When a free-standing 0.62 nm thick (110) film of CoSi (P213) (12 atomic layers, both faces Si-terminated and cut 0.58 Å above the next Co/Si layer, 300 K, current along [001]) is calculated with RPBE on rescaled r2SCAN geometries (remark: not checked against measurements; functionals differ widely on its moments), the Sharvin conductance per width GSh/W at a Fermi-level offset of -0.2 eV is 2.64 G₀/nm, the Sharvin conductance per width GSh/W at a Fermi-level offset of -0.1 eV is 2.14 G₀/nm, the Sharvin conductance per width GSh/W at a Fermi-level offset of +0.1 eV is 3.30 G₀/nm and the Sharvin conductance per width GSh/W at a Fermi-level offset of +0.2 eV is 3.63 G₀/nm.
We ran r2SCAN meta-GGA on a free-standing 0.69 nm thick (100) film of ZrN (Fm-3m) (3 atomic layers, 300 K, current along [001]) (remark: not checked against measurements) and found that its Sharvin conductance per width GSh/W at a Fermi-level offset of -0.2 eV is 7.04 G₀/nm, its Sharvin conductance per width GSh/W at a Fermi-level offset of -0.1 eV is 7.67 G₀/nm, its Sharvin conductance per width GSh/W at a Fermi-level offset of +0.1 eV is 8.10 G₀/nm and its Sharvin conductance per width GSh/W at a Fermi-level offset of +0.2 eV is 8.00 G₀/nm.
When a free-standing (110) nanofilm (thickness 1.36 nm) of cubic iridium (No. 225) (10 monolayers, 300 K, transport along [1-10]) is calculated with r2SCAN meta-GGA (remark: not checked against measurements), the Sharvin conductance per width GSh/W at a Fermi-level offset of -0.2 eV is 25.9 G₀/nm, the Sharvin conductance per width GSh/W at a Fermi-level offset of -0.1 eV is 26.9 G₀/nm, the Sharvin conductance per width GSh/W at a Fermi-level offset of +0.1 eV is 26.6 G₀/nm and the Sharvin conductance per width GSh/W at a Fermi-level offset of +0.2 eV is 28.3 G₀/nm.
When a free-standing 1.08 nm thick (111) film of RhSi (P213) (16 atomic layers, unlike faces with the top one Rh-terminated and cut 0.81 Å above the next Si layer, 300 K, current along [1-21]) is calculated with PBEsol + non-self-consistent spin-orbit coupling on rescaled r2SCAN geometries (remark: not checked against measurements), the Sharvin conductance per width GSh/W at a Fermi-level offset of -0.2 eV is 2.75 G₀/nm, the Sharvin conductance per width GSh/W at a Fermi-level offset of -0.1 eV is 3.24 G₀/nm, the Sharvin conductance per width GSh/W at a Fermi-level offset of +0.1 eV is 1.82 G₀/nm and the Sharvin conductance per width GSh/W at a Fermi-level offset of +0.2 eV is 1.25 G₀/nm.
We ran r2SCAN meta-GGA on a free-standing (0001) nanofilm (thickness 1.75 nm) of hexagonal molybdenum phosphide (No. 187) (11 atomic layers, Mo-terminated on both sides, ordered H adlayer of 5.5 atoms/nm² on the top surface, T = 300 K, transport along [1-100]) (remark: not checked against measurements) and found that its ballistic conductance divided by width (Gb/W) is 12.7 G₀/nm, its area-specific ballistic conductance G_bal/A is 0.562 ×10¹⁵ S/m², its ratio of ballistic conductance per cross-sectional area to that of the bulk is 0.946, its σ/σ_bulk in the constant relaxation time approximation with τ = τ_bulk is 0.599 and its ballistic conductance ratio G/G_clean (same crystallographic direction) is 0.996.
We ran RPBE on rescaled r2SCAN geometries on a free-standing (10-10) nanofilm (thickness 0.7 nm) of hexagonal ruthenium (No. 194) (6 atomic planes, Ru termination top and bottom with bulk-truncated d12 = 0.78 Å, ordered N adsorption on the top side, coverage 8.7 atoms/nm², 300 K, I ∥ [0001]) (remark: not checked against measurements; functionals differ widely on its moments) and found that its Sharvin conductance per width GSh/W at a Fermi-level offset of -0.2 eV is 5.03 G₀/nm, its Sharvin conductance per width GSh/W at a Fermi-level offset of -0.1 eV is 6.21 G₀/nm, its Sharvin conductance per width GSh/W at a Fermi-level offset of +0.1 eV is 6.89 G₀/nm and its Sharvin conductance per width GSh/W at a Fermi-level offset of +0.2 eV is 7.38 G₀/nm.
We ran PBEsol on rescaled r2SCAN geometries on a free-standing (110) nanofilm (thickness 1.06 nm) of cubic IrAl (No. 221) (slab of 5 atomic layers, ordered N adlayer (7.9 atoms/nm²) on the top surface, 300 K, transport along [001]) (remark: not checked against measurements) and found that its ballistic conductance divided by width (Gb/W) is 9.29 G₀/nm, its area-specific ballistic conductance G_bal/A is 0.681 ×10¹⁵ S/m², its ratio of ballistic conductance per cross-sectional area to that of the bulk is 1.99, its σ/σ_bulk in the constant relaxation time approximation with τ = τ_bulk is 1.90 and its ballistic conductance ratio G/G_clean (same crystallographic direction) is 0.849.
We ran r2SCAN meta-GGA on a free-standing (100) nanofilm (thickness 1.48 nm) of cubic titanium nitride (No. 225) (7 monolayers, 300 K, transport along [011]) (remark: not checked against measurements) and found that its ballistic conductance divided by width (Gb/W) is 23.8 G₀/nm, its area-specific ballistic conductance G_bal/A is 1.24 ×10¹⁵ S/m², its ratio of ballistic conductance per cross-sectional area to that of the bulk is 0.990 and its σ/σ_bulk in the constant relaxation time approximation with τ = τ_bulk is 0.915.
When a free-standing (001) nanofilm (thickness 1.7 nm) of orthorhombic titanium disilicide (No. 70) (a < b < c setting, 8 atomic layers thick, ordered N adlayer on the top surface at 5.1 atoms/nm², T = 300 K, transport along [1-10]) is calculated with r2SCAN meta-GGA (remark: not checked against measurements; magnetic here, unlike the bulk, perhaps spuriously; functionals differ widely on its moments), the ballistic conductance divided by width (Gb/W) is 9.34 G₀/nm, the area-specific ballistic conductance G_bal/A is 0.424 ×10¹⁵ S/m², the ratio of ballistic conductance per cross-sectional area to that of the bulk is 0.682, the σ/σ_bulk in the constant relaxation time approximation with τ = τ_bulk is 0.464, the majority-spin fraction of the ballistic conductance is 49 % and the ballistic conductance ratio G/G_clean (same crystallographic direction) is 0.912.
We ran r2SCAN meta-GGA on a free-standing (10-10) nanofilm (thickness 0.47 nm) of hexagonal osmium (No. 194) (conduction along [1-210] at 300 K, 4 layers of atoms, each face ending in Os and cut 0.79 Å above the layer beneath) (remark: not checked against measurements) and found that its ballistic conductance divided by width (Gb/W) is 8.68 G₀/nm, its area-specific ballistic conductance G_bal/A is 1.42 ×10¹⁵ S/m², its ratio of ballistic conductance per cross-sectional area to that of the bulk is 1.21 and its σ/σ_bulk in the constant relaxation time approximation with τ = τ_bulk is 0.841.
We ran RPBE on rescaled r2SCAN geometries on a free-standing (111) nanofilm (thickness 3.91 nm) of cubic aluminum (No. 225) (17 monolayers, 300 K, transport along [10-1]) (remark: not checked against measurements) and found that its ballistic conductance divided by width (Gb/W) is 60.5 G₀/nm, its area-specific ballistic conductance G_bal/A is 1.18 ×10¹⁵ S/m², its ratio of ballistic conductance per cross-sectional area to that of the bulk is 0.815 and its σ/σ_bulk in the constant relaxation time approximation with τ = τ_bulk is 0.672.
We ran DFT (PBEsol) on a free-standing (110) nanofilm (thickness 1.2 nm) of cubic cobalt aluminide (No. 221) (6 monolayers, 300 K, transport along [001]) (remark: not checked against measurements) and found that its Sharvin conductance per width GSh/W at a Fermi-level offset of -0.2 eV is 12.1 G₀/nm, its Sharvin conductance per width GSh/W at a Fermi-level offset of -0.1 eV is 11.9 G₀/nm, its Sharvin conductance per width GSh/W at a Fermi-level offset of +0.1 eV is 9.98 G₀/nm and its Sharvin conductance per width GSh/W at a Fermi-level offset of +0.2 eV is 9.56 G₀/nm.
We ran RPBE on rescaled r2SCAN geometries on a free-standing (100) nanofilm (thickness 0.72 nm) of cubic nickel monoaluminide (No. 221) (5 atomic layers, Al-terminated on both sides, ordered H adlayer of 6.1 atoms/nm² on the top surface, T = 300 K, transport along [011]) (remark: not checked against measurements) and found that its Sharvin conductance per width GSh/W at a Fermi-level offset of -0.2 eV is 8.41 G₀/nm, its Sharvin conductance per width GSh/W at a Fermi-level offset of -0.1 eV is 7.68 G₀/nm, its Sharvin conductance per width GSh/W at a Fermi-level offset of +0.1 eV is 8.70 G₀/nm and its Sharvin conductance per width GSh/W at a Fermi-level offset of +0.2 eV is 8.75 G₀/nm.
We ran RPBE on rescaled r2SCAN geometries on a free-standing (100) nanofilm (thickness 1.86 nm) of cubic gold (No. 225) (9 monolayers, 300 K, transport along [001]) (remark: not checked against measurements) and found that its Sharvin conductance per width GSh/W at a Fermi-level offset of -0.2 eV is 19.3 G₀/nm, its Sharvin conductance per width GSh/W at a Fermi-level offset of -0.1 eV is 19.3 G₀/nm, its Sharvin conductance per width GSh/W at a Fermi-level offset of +0.1 eV is 19.4 G₀/nm and its Sharvin conductance per width GSh/W at a Fermi-level offset of +0.2 eV is 19.9 G₀/nm.
When a free-standing 1.84 nm thick (010) film of NiSi (Pnma) (11 atomic layers, with 3.5 N atoms/nm² adsorbed in an ordered layer on the top face, 300 K, current along [001]) is calculated with PBEsol on rescaled r2SCAN geometries (remark: not checked against measurements), the ballistic conductance divided by width (Gb/W) is 7.94 G₀/nm, the area-specific ballistic conductance G_bal/A is 0.336 ×10¹⁵ S/m², the ratio of ballistic conductance per cross-sectional area to that of the bulk is 0.657, the σ/σ_bulk in the constant relaxation time approximation with τ = τ_bulk is 0.411 and the ballistic conductance ratio G/G_clean (same crystallographic direction) is 0.727.
When a free-standing (110) nanofilm (thickness 0.57 nm) of tetragonal copper dialuminide (No. 140) (5 atomic layers, Al termination on both faces, as-cut d12 = 1.35 Å to the subsurface Al layer, ordered Cl overlayer on the top face, coverage 4.9 atoms nm⁻², T = 300 K, I ∥ [1-1-1]) is calculated with r2SCAN meta-GGA (remark: not checked against measurements), the ballistic conductance divided by width (Gb/W) is 5.60 G₀/nm, the area-specific ballistic conductance G_bal/A is 0.767 ×10¹⁵ S/m², the ratio of ballistic conductance per cross-sectional area to that of the bulk is 0.803, the σ/σ_bulk in the constant relaxation time approximation with τ = τ_bulk is 0.564 and the ballistic conductance ratio G/G_clean (same crystallographic direction) is 0.724.
When a free-standing 0.52 nm thick (100) film of NbAs (I41md) (3 atomic layers, 300 K, current along [001]) is calculated with r2SCAN meta-GGA (remark: not checked against measurements; magnetic here, unlike the bulk, perhaps spuriously), the ballistic conductance divided by width (Gb/W) is 1.07 G₀/nm, the area-specific ballistic conductance G_bal/A is 0.159 ×10¹⁵ S/m², the ratio of ballistic conductance per cross-sectional area to that of the bulk is 7.67, the σ/σ_bulk in the constant relaxation time approximation with τ = τ_bulk is 3.87 and the majority-spin fraction of the ballistic conductance is 61 %.
We ran RPBE on rescaled r2SCAN geometries on a free-standing (110) nanofilm (thickness 1.35 nm) of cubic tungsten (No. 229) (6 monolayers, 300 K, transport along [001]) (remark: not checked against measurements) and found that its Sharvin conductance per width GSh/W at a Fermi-level offset of -0.2 eV is 20.1 G₀/nm, its Sharvin conductance per width GSh/W at a Fermi-level offset of -0.1 eV is 19.9 G₀/nm, its Sharvin conductance per width GSh/W at a Fermi-level offset of +0.1 eV is 20.6 G₀/nm and its Sharvin conductance per width GSh/W at a Fermi-level offset of +0.2 eV is 22.5 G₀/nm.
When a free-standing 0.62 nm thick (111) film of Cu (Fm-3m) (3 atomic layers, 300 K, current along [1-21]) is calculated with PBEsol on rescaled r2SCAN geometries (remark: not checked against measurements), the Sharvin conductance per width GSh/W at a Fermi-level offset of -0.2 eV is 9.05 G₀/nm, the Sharvin conductance per width GSh/W at a Fermi-level offset of -0.1 eV is 9.36 G₀/nm, the Sharvin conductance per width GSh/W at a Fermi-level offset of +0.1 eV is 9.68 G₀/nm and the Sharvin conductance per width GSh/W at a Fermi-level offset of +0.2 eV is 9.75 G₀/nm.
We ran PBEsol on rescaled r2SCAN geometries on a free-standing (100) nanofilm (thickness 0.64 nm) of tetragonal dimolybdenum nitride (No. 141) (3 monolayers, 300 K, transport along [001]) (remark: not checked against measurements) and found that its Sharvin conductance per width GSh/W at a Fermi-level offset of -0.2 eV is 3.88 G₀/nm, its Sharvin conductance per width GSh/W at a Fermi-level offset of -0.1 eV is 4.07 G₀/nm, its Sharvin conductance per width GSh/W at a Fermi-level offset of +0.1 eV is 3.64 G₀/nm and its Sharvin conductance per width GSh/W at a Fermi-level offset of +0.2 eV is 5.60 G₀/nm.
We ran r2SCAN meta-GGA on a free-standing 0.61 nm thick (111) film of CoSi2 (Fm-3m) (6 atomic layers, both faces Si-terminated and cut 0.77 Å above the next Co layer, with 8.2 H atoms/nm² adsorbed in an ordered layer on the top face, 300 K, current along [1-21]) (remark: not checked against measurements) and found that its ballistic conductance divided by width (Gb/W) is 4.10 G₀/nm, its area-specific ballistic conductance G_bal/A is 0.518 ×10¹⁵ S/m², its ratio of ballistic conductance per cross-sectional area to that of the bulk is 0.638, its σ/σ_bulk in the constant relaxation time approximation with τ = τ_bulk is 0.676 and its ballistic conductance ratio G/G_clean (same crystallographic direction) is 0.500.
We ran r2SCAN meta-GGA on a free-standing 0.77 nm thick (111) film of RhAl (Pm-3m) (9 atomic layers, both faces Al-terminated, 300 K, current along [1-21]) (remark: not checked against measurements) and found that its Sharvin conductance per width GSh/W at a Fermi-level offset of -0.2 eV is 6.19 G₀/nm, its Sharvin conductance per width GSh/W at a Fermi-level offset of -0.1 eV is 5.76 G₀/nm, its Sharvin conductance per width GSh/W at a Fermi-level offset of +0.1 eV is 5.78 G₀/nm and its Sharvin conductance per width GSh/W at a Fermi-level offset of +0.2 eV is 6.18 G₀/nm.
When a free-standing (100) nanofilm (thickness 1.9 nm) of cubic ruthenium monosilicide (No. 221) (conduction along [010] at 300 K, 13 layers of atoms, each face ending in silicon) is calculated with r2SCAN meta-GGA (remark: not checked against measurements), the ballistic conductance divided by width (Gb/W) is 15.7 G₀/nm, the area-specific ballistic conductance G_bal/A is 0.643 ×10¹⁵ S/m², the ratio of ballistic conductance per cross-sectional area to that of the bulk is 1.48 and the σ/σ_bulk in the constant relaxation time approximation with τ = τ_bulk is 0.766.
When a free-standing (100) nanofilm (thickness 0.62 nm) of cubic silver (No. 225) (3 monolayers, 300 K, transport along [001]) is calculated with PBEsol on rescaled r2SCAN geometries (remark: not checked against measurements), the Sharvin conductance per width GSh/W at a Fermi-level offset of -0.2 eV is 6.64 G₀/nm, the Sharvin conductance per width GSh/W at a Fermi-level offset of -0.1 eV is 6.89 G₀/nm, the Sharvin conductance per width GSh/W at a Fermi-level offset of +0.1 eV is 7.53 G₀/nm and the Sharvin conductance per width GSh/W at a Fermi-level offset of +0.2 eV is 7.67 G₀/nm.